{"formula": "substitutional indium on an zirconium site in a-Zr41Si11N48", "case": "mean across local environments, one per site", "xc": "RPBE on r²SCAN geometries", "remark": "not checked against measurements; a learned potential made the glass; other atoms move most in some hops; sites were chosen for an easy hop of the host's atom", "barrier to jump into a neighbouring Zr vacancy [eV]": 0.55}
{"formula": "alpha-Al2O3", "sg": "R-3c, no. 167", "case": "Zn-Zn pair (Zn_Al–Zn_Al), most stable geometry for each charge state", "xc": "HSE06", "remark": "the spin is unsure; the supercell may bias an open shell's anisotropy; not checked against measurements", "E_f(strained) − E_f(unstrained) for q = +1 at E_F = E_VBM, hydrostatic ΔV/V_0 = -1.5% [meV]": 216, "E_f(strained) − E_f(unstrained) for q = +1 at E_F = E_VBM, hydrostatic ΔV/V_0 = +1.5% [meV]": -220, "change in defect formation energy at -2% biaxial strain in the (001) plane for charge state +1, with the Fermi level at the VBM [meV]": 489, "change in defect formation energy at +2% biaxial strain in the (001) plane for charge state +1, with the Fermi level at the VBM [meV]": -391, "ΔE_form (-1% strain, uniaxial stress ∥ [100], q = +1, E_F at VBM, most stable orientation) [meV]": 81, "ΔE_form (+1% strain, uniaxial stress ∥ [100], q = +1, E_F at VBM, most stable orientation) [meV]": -81}
{"formula": "reactant complex of the gas-phase ligand exchange Pt(CH3)3Cp + AlCl3 → Pt(CH3)2CpCl + Al(CH3)Cl2", "case": "spin singlet", "xc": "ωB97X-D3(BJ)", "entropy with respect to the infinitely separated reactants (298 K, 1 bar) [J/(mol K)]": -196.7, "Pt···Cl separation in the additional bonding contact between the reactants [Å]": 2.60, "Mayer bond order of the additional Pt–Cl bond between the two reactants": 0.26, "C···Al separation in the additional bonding contact between the reactants [Å]": 2.00, "Mayer bond order of the additional C–Al bond between the two reactants": 0.79, "net charge of the first reactant fragment from Hirshfeld population analysis [e]": 0.17}
{"formula": "the reaction Cu(hfac)(cod)(g) + 7/6 [AlH(CH3)2]3(g) → CuAl2(s) + Al(hfac)(CH3)2(g) + 1/2 Al(CH3)3(g) + cod(g) + 7/2 CH4(g)", "case": "cod: 1,5-cyclooctadiene, hfac: hexafluoroacetylacetonate", "xc": "optB88-vdW//rev-vdW-DF2", "remark": "this method missed its lab check, putting depositions too far uphill", "ΔE_rxn (electronic) [eV]": -2.86, "reaction free energy at 200 °C with each gas at 1 bar [eV]": -4.93, "reaction free energy at 300 °C with each gas at 1 bar [eV]": -5.38, "reaction free energy at 400 °C with each gas at 1 bar [eV]": -5.82}
{"formula": "initially unpassivated 4H-SiC(11-20) with 1.9 nm⁻² adsorbed H", "case": "removal of one surface atom as SiH(g), 1.07 nm² surface cell", "xc": "r²SCAN+rVV10", "remark": "not checked against measurements; an upper bound", "E_rem, lowest value among the sites found, any ligands sourced from the surface [eV]": 9.52}
{"formula": "CaF2", "sg": "Fm-3m", "case": "interstitial F next to interstitial F, in its lowest form at each charge", "xc": "HSE06", "remark": "the spin is unsure; not checked against measurements", "ε(+/0) − E_v [eV]": 1.05, "∂(ε(+1/0) − E_VBM)/∂P [meV/GPa]": -24, "shift per unit pressure of the (+1/0) trap depth measured from the conduction band edge, E_C − E_T [meV/GPa]": 100}
{"formula": "wurtzite CdSe", "sg": "P63mc", "case": "Bi on Cd's site, with the pure elements as reservoirs", "xc": "HSE06", "remark": "not checked against measurements", "defect formation energy at mid-gap [eV]": 1.31, "defect charge state q (E_F at midgap) [e]": 1, "E_form at the VBM (q = +1) [eV]": 0.52}
{"formula": "bare Ru(0001)", "case": "reaction CoCp2 → Co(C5H5)* + C5H5* (dissociative adsorption), 1.01 nm² cell", "xc": "r²SCAN+rVV10", "remark": "the saddle may be that of another motion", "ZPE(TS) − ZPE(adsorbed state) [eV]": -0.03, "ZPE(TS) − ZPE(separated reactants) [eV]": -0.13}